{"compound": "Mg2NbN3", "space_group": "No. 15", "system": "Pr_Mg", "method": "r2SCAN with HSE06 band edges", "remark": "further charges may be stable", "number of unpaired electrons outside 4f shells in charge state +1": 0.00, "number of unpaired electrons outside 4f shells in charge state 0": 1}
{"compound": "zincblende Si0.5Ge0.5", "space_group": "No. 216", "system": "Ga_Si–Sb_Si, an ordered alloy", "method": "r²SCAN", "association energy (Ga_Si^{-} + Sb_Si^{+} → (Ga_Si-Sb_Si)^{0}, positive = bound) [eV]": 0.28}